Calculated properties

Crystal & Symmetry & Theory & Static dielectric constant ε$_0$ \\
\hline
Gd3SbO7 & Cmcm & r2SCAN, with HSE06's ε∞ & 27.8 \\
ClGaS & Pca2$_1$ & r2SCAN+rVV10 & 6.8 \\